Calculations on a surface Ru atom (bonded to O and 9 Ru, and to N of the adsorbate; 1.0 Å below the adsorbate-free surface's top heavy atom) beside intact adsorbed SiH2(NEt2)2 on Ru(0001), with a quarter layer of O in hcp hollows (2×2) (coverage 0.57 per nm²) with r2SCAN+rVV10 (remark: partly dissociated, with a bond stretched by over 18%; at best metastable, as a reacted form is lower; a bond of the surface opens) yield a ruthenium–oxygen bond length of 2.02 Å, a d_min(Ru–Ru) of 2.68 Å, a maximum Ru–Ru bond length of 2.86 Å and a ruthenium–nitrogen bond distance to the adsorbate of 2.42 Å.